NaLaTi2O6 (space group P4/mmm) by PBEsol → computed smallest direct gap 2.148 eV
AlGa2InO6 (space group R3, no. 146), +2.4% biaxial (0001) strain at constant perpendicular cell length by HSE06@PBE → computed smallest direct gap 3.915 eV